DFT results

crystal, space group, system, method, vanadium heat of solution [eV], dissolution energy of vanadium at saturation [eV], V impurity relaxation volume Ω_rel [Å³]
CoRu, "Pmma, no. 51", dilute V impurity, DFT (r2SCAN), -1.06, -0.29, 2.1